Computed values

C₅Ge₃Si₂ [R3m]; AM05; average DOS within approximately ±0.2 eV of the Fermi level 0.170 states/eV per atom
CaFeMnP₂ [I-4m2]; TM; average DOS within approximately ±0.2 eV of the Fermi level 0.928 states/eV per atom
BaLiIn₃ [I-4m2], same cell size and shape as BaZnIn₃; r²SCAN; average DOS within approximately ±0.2 eV of the Fermi level 0.412 states/eV per atom
ScPdNi₄ [F-43m], uniaxial [110] strain of -1.5%; DFT-LDA; average DOS within approximately ±0.2 eV of the Fermi level 1.169 states/eV per atom; E_strained − E_unstrained 2.231 meV atom⁻¹; uniaxial stress σ (positive in tension) -4.125 GPa
AuSn₂ [R-3m]; WC; average DOS within approximately ±0.2 eV of the Fermi level 0.442 states/eV per atom; average Fermi velocity 9.615 10⁵ m/s
VMo₃N₄ [P-6m2], shear strain of +2.4% between the [0001] and [1-100] directions; r2SCAN+SOC; average DOS within approximately ±0.2 eV of the Fermi level 0.348 states/eV per atom; E_strained − E_unstrained 4.196 meV atom⁻¹; shear stress 5.848 GPa
Ru₂Cu [P6₃/mmc]; GGA-PBEsol; average DOS within approximately ±0.2 eV of the Fermi level 1.148 states/eV per atom; unscreened plasma energy averaged over polarisation directions 6.862 eV; basal-plane Drude plasma energy ħω_p 7.384 eV; ħω_p,c 5.676 eV; ρ × λ (directional average) 5.192 10⁻¹⁶ Ω m²; product of resistivity and electron mean free path in the ab plane 4.451 10⁻¹⁶ Ω m²
TiZn₂Ge [P4/mmm], same cell size and shape as HfZn₂Ge; r²SCAN; average DOS within approximately ±0.2 eV of the Fermi level 0.359 states/eV per atom; average Fermi velocity 5.858 10⁵ m/s; unscreened plasma energy averaged over polarisation directions 5.067 eV; basal-plane Drude plasma energy ħω_p 5.224 eV; ħω_p,c 4.738 eV; ρ × λ (directional average) 14.48 10⁻¹⁶ Ω m²
BaAsF [Cmcm], -2% biaxial strain in the (001) plane; DFT-LDA (remark: doubtful); average DOS within approximately ±0.2 eV of the Fermi level 0.167 states/eV per atom
Ti₃NbAl₂N₂ [P3m1]; GGA-PBEsol; average DOS within approximately ±0.2 eV of the Fermi level 0.470 states/eV per atom; shear modulus (VRH average) 120.8 GPa; E_Hill 293.9 GPa; single-crystal elastic constant C11 321.1 GPa; single-crystal elastic constant C12 92.39 GPa; single-crystal elastic constant C13 103.7 GPa
Au₃Zn₂Al [Cmmm]; TASK; average DOS within approximately ±0.2 eV of the Fermi level 0.214 states/eV per atom
ScMoSnN [P6₃mc]; mBEEF; average DOS within approximately ±0.2 eV of the Fermi level 0.320 states/eV per atom